Computed values

1. polar orthorhombic (Pca21) HfO2 with In on 6.25% of the cation sites and compensating vacancies on 1.56% of the O sites, (111) film at 0% biaxial strain, one quasi-random Hf30In2O63 cell, uniform polarization reversal through the tetragonal structure: r2SCAN (remark: not checked against measurements) energy barrier to polarisation reversal, ΔE_b 66.5 meV per formula unit, E_reversed − E_initial (dopants fixed in place) -1.4 meV per formula unit, half the switched polarization along c 48.5 μC/cm2